DFT results

| formula | space group | case | measured | theory | remark | result |
|---|---|---|---|---|---|---|
| Cd₆S₄SeTe | R3, rhombohedral | Al atom occupying a Cd lattice site (AlCd) (next to 3 S and 1 Se), 1 of 12 replaced | - | HSE06 | - | substitution energy E_sub 0.59 eV |
| MgNiSn₂ | Cmmm, orthorhombic | (100) surface, film 6.9 angstroms in thickness | - | r2SCAN+rVV10 | doubtful | DOS within ~0.2 eV of EF 0.616 states/eV per atom |
| YPt2B2C | I4/mmm | - | - | HSE06 | - | DOS within ~0.4 eV of EF 0.251 states/eV per atom |
| LaCrF6 | Fm-3m | - | - | GGA-PBEsol | doubtful | direction-averaged hole mass mh (harmonic mean) 8.081 m0 |
| Cu₂FeGe₃ | Cmmm, orthorhombic | - | - | GGA-PBEsol | - | DOS within ~0.4 eV of EF 0.591 states/eV per atom; electron spin polarization in an energy window around EF -2.72 %; maximum spin magnetic moment on a single atom 0.377 Bohr magnetons |
| WMo₂Se₂Te₄ | P6̄m2, hexagonal | Sb atom occupying a W lattice site (SbW), 1 of 4 replaced | - | r²SCAN | - | calculated widest band gap in the vicinity of the Fermi level 0.331 eV; calculated electronic gap between occupied and empty levels 0.000 eV |
| vanadium monosulfide (VS) | P6̄m2, hexagonal | (112̄0) surface, film 7.8 angstroms in thickness | - | r²SCAN | doubtful | magnetization M 0.28 μB/atom |
| Ga2Al3PAs4 | R3m | - | - | GGA-PBEsol | without LO-TO splitting | highest-frequency Γ mode without LO–TO splitting 433 cm^-1 |
| Ca5P3H | P63/mcm | neutral P vacancy, 36-atom cell, from the pure elements | - | r2SCAN+rVV10 | - | E_f 4.68 eV |
| La₂IrPt₃Ga₄ | P4̄m2, tetragonal | neutral Ga self-interstitial (Gaᵢ), 30-atom supercell, referenced to the pure elements | - | PET-OMAD-S (machine-learned potential) | - | E_f 1.48 eV |
| PtPd₈ | I4/mmm, tetragonal | neutral interstitial B atom (Bᵢ), simulation box of 27 atoms | - | r²SCAN | - | DOS within ~0.4 eV of EF 1.488 states/eV per atom |
| cobalt (Co) | P6/mmm, hexagonal | (101̄1) surface, film 9.8 angstroms in thickness | Co (phase not stated): mean surface energy = 2.282 J/m² (high temperature, printed temperature unit doubtful) | MACE-MPA-0 (machine-learned potential) | doubtful | surface energy 2.06 J/m^2 |